PBEsol on HSE06 geometries gives an O vacancy with added 2 H (charge -2; 0.1 Å into the amorphous SiO2 from the interface; nearest its centre are Si at 1.0 Å, H at 1.4 Å and H at 1.5 Å) in a stack of o-Hf0.5Zr0.5O2(100)/a-SiO2 heterostructure (remark: atoms' shifts narrowly missed their lab check; one small model of the interface; the alloy is an ordered stand-in) a defect-induced initial-state Si 2p core-level shift for one atom 3.9 Å from the defect center of -0.86 eV.
RPBE on rescaled r2SCAN geometries predicts that a free-standing 1.22 nm thick (112) film of Pt2Si (space group I4/mmm) (6 atomic layers) (remark: this method missed its lab check on elements' work functions) has a WF of 5.07 eV.
r2SCAN ΔSCF on r2SCAN+rVV10 geometries gives a Cl atom (bonded to 3 Pt of the surface) of reacted Si2Cl6 (split into Cl3Si (on Pt), Cl2Si (on Pt) and Cl (on Pt)) on clean Pt(111) surface (adsorption density 0.94 nm⁻²) (remark: not checked against measurements; other products may be lower) a Cl 2p3/2 BE shift (after adding the work function of the surface without adsorbates, reference: Cl attached to Si in Si2Cl6 vapor) of -2.36 eV, a Cl 2p3/2 BE shift, initial-state part (adsorbate-free surface WF added, reference: Cl bonded to Si in gas-phase Si2Cl6) of 1.19 eV and an electronic relaxation part of the work-function-corrected chlorine 2p3/2 XPS shift vs. Cl attached to Si in Si2Cl6 vapour (Φ of the adsorbate-free surface added) of -3.55 eV.
PBEsol with a finer k-mesh on r2SCAN+rVV10 geometries gives the NiSi2/Ga0.67Sc0.33N/NiSi2 stack in short circuit ((0001)-oriented wurtzite film, Si-terminated (111) electrodes) (8-cation-plane film, zigzag-chain ordered alloy, fluorite NiSi2 electrodes strained in-plane to match the film, sharp interfaces, single domain) (remark: the same calculation in r2SCAN+rVV10 missed its lab check; includes any change in the interface's bonding) a ΔΦ_B for electrons (P away from electrode − P toward electrode) of 0.12 eV.